Computed values

| Compound | Space group | Case | Theory | Remark | Highest optical phonon frequency at Γ [cm^-1] |
|---|---|---|---|---|---|
| NbVO5 | P4/nmm | at 3 GPa | PBEsol | without LO-TO splitting | 991 |